MoS5Te3W3 in P3m1, Bi-for-Te substitution (Bi(Te)) (site 1 of 3), 1 in 9 by r²SCAN+rVV10+SOC => substitution energy 1.0 eV